Simulation summary

| Crystal | Case | Functional | Remark | NQCC C_Q for ¹⁷O [MHz] | Asymmetry η$_{Q}$ of the quadrupole coupling tensor |
|---|---|---|---|---|---|
| a-InGaZnO$_{4}$ (cooling rate 270 K/ps) | O atom (bonded to 3 In and 1 Zn at 1.94 to 2.33 Å), defect-free, melt-quenched sample 5 | r2SCAN meta-GGA | such values missed their lab check; a learned potential made the glass | 2.01 | 0.42 |